When a free-standing (011) slab of monoclinic (P21/c) ZrO2 with 8 cation layers (biaxially strained by +1.5%, no adsorbates) is calculated with r2SCAN+rVV10 (remark: not checked against measurements), the avg. bond length (cation layer no. 1 from the surface, top/bottom avg.) is 2.076 Å, the avg. bond length (cation layer no. 2 from the surface, top/bottom avg.) is 2.140 Å, the avg. bond length (cation layer no. 3 from the surface, top/bottom avg.) is 2.144 Å and the avg. bond length (cation layer no. 4 from the surface, top/bottom avg.) is 2.150 Å.
We ran r2SCAN+rVV10 on a substrate-free HfO2 film 4 cation layers thick, cut parallel to the (111) plane of the cubic Fm-3m crystal (adsorbates: none, symmetry: constrained) (remark: not checked against measurements; keeps its phase only while its symmetry is held) and found that its avg. bond length (cation layer no. 1 from the surface, top/bottom avg.) is 2.182 Å and its avg. bond length (cation layer no. 2 from the surface, top/bottom avg.) is 2.179 Å.
When a free-standing (011) film of 8 cation layers cut from polar orthorhombic (Pca21) Hf0.5Zr0.5O2 (polar axis c, Hf and Zr in alternate planes, with 1 HCl taken up on each face per 37 Å² cell) is calculated with r2SCAN+rVV10 (remark: not checked against measurements; it may have no barrier to the lower form; only metastable), the average bond distance in metal layer 1 counting from the positively polarised surface is 2.101 Å, the average bond distance in metal layer 2 counting from the positively polarised surface is 2.153 Å, the average bond distance in metal layer 3 counting from the positively polarised surface is 2.123 Å, the average bond distance in metal layer 4 counting from the positively polarised surface is 2.125 Å, the average bond distance in metal layer 5 counting from the positively polarised surface is 2.119 Å and the average bond distance in metal layer 6 counting from the positively polarised surface is 2.127 Å.